SnCdAg₂Te₃S [Cm, monoclinic], (010)-oriented surface, CdSnTeS-terminated, with Ag beneath, from the bulk band edges by r2SCAN+rVV10 -> ionization potential (IP) 5.2 eV
Pt₄Fe [I4/m, tetragonal], (101)-oriented surface, terminated by a half-occupied layer of Fe, with Pt beneath by r2SCAN -> m_loc of the uppermost Fe sites 3.48 μ_B, m_loc of the uppermost Pt sites 0.31 μ_B
NiTh₂B₁₀ [Pbam, orthorhombic], (010)-oriented surface, terminated by 2 B, with Th beneath by r2SCAN -> workfunction 3.1 eV
Ca₂SrO₃ [P3̄m1, trigonal], hole self-trapping by r2SCAN -> trapping energy 0.26 eV, energy level above the valence band maximum 0.87 eV, strain energy of the distorted lattice 0.61 eV
ordered Hg₀.₅Zn₀.₅Te [P4̄m2, tetragonal], (001)-oriented surface, terminated by a half-occupied layer of Hg, with Te beneath, from the bulk band edges by r2SCAN+rVV10 -> conduction band minimum below the vacuum level 4.4 eV
Nb₂MgO₄ [Pbcm, orthorhombic], (011)-oriented surface, terminated by a half-occupied layer of Nb, with 2 O, MgNb, 2 O and Nb beneath, from the bulk band edges by r2SCAN -> conduction band minimum below the vacuum level 2.3 eV
CrBa₂O₄ [Pnma, orthorhombic], Ba–Cr antisite pair, charge: 0 by r2SCAN+U (remark: ends as another defect, in which an exchanged atom lies far from the site that it was given) -> energy required to interchange two atoms on nearby lattice sites 5.25 eV
SnZnP₁₄ [Pnma, orthorhombic], S substituting for P (S_P), 8d site (0.14, 0.05, 0.12) by HSE06 -> (+/0) CTL above the VBM 1.50 eV, donor ionization energy (+/0) 0.39 eV, acceptor ionization energy (0/−) 1.51 eV, (0/−) CTL below the CBM 0.38 eV
Al₃Ni₂Ce [P6/mmm, hexagonal], (101̄1)-oriented surface, Ni-terminated, with Al beneath and, on the other side, CeAl₂-terminated, with Ni beneath by r2SCAN -> avg. surface energy γs 1.79 J/m2, mean tensile surface stress averaged over in-plane directions 1.0 N/m
Al₁₁O₁₅N [P1, triclinic], N vacancy (V_N) by r2SCAN with HSE06 band edges (remark: further charges may be stable) -> number of singly occupied orbitals in the +3 charge state 0.00, number of singly occupied orbitals in the +2 charge state 1, number of singly occupied orbitals in the +1 charge state 0.00, number of singly occupied orbitals in the 0 charge state 1, number of singly occupied orbitals in the -1 charge state 0.00
sphalerite ZnSe, Se vacancy next to In substituting for Zn (V_Se–In_Zn) by r2SCAN -> E_bind (positive if bound) for In_Zn[+] + V_Se[2+] -> (In_Zn-V_Se)[3+] -1.11 eV, E_bind (positive if bound) for In_Zn[+] + V_Se[0] -> (In_Zn-V_Se)[+] 1.12 eV
C₇H₇LiO₄ [P2₁/c, monoclinic], excess electron self-trapped as a small polaron by r2SCAN+rVV10 (remark: the carrier may be free) -> trapping energy 0.39 eV, energy level below the conduction band minimum 0.96 eV, strain energy of the distorted lattice 0.57 eV, activation energy for hopping 0.39 eV